Simulation summary

Crystal, Theory, n-type SBH [eV], expt.
Pd(001) on SiC(11−20) (4H structure), r2SCAN+rVV10 with HSE06 band edges, 1.86, "Pd on SiC (6H): Schottky barrier for electrons 1.58 eV ((000-1) face, 300 K, n-type, C face, C-V)"